formula  symmetry  functional  average distance from the Ni site to its 11 nearest neighbors [angstrom]
Ni₄InGa₅  Cm, No. 8  PBEsol  2.561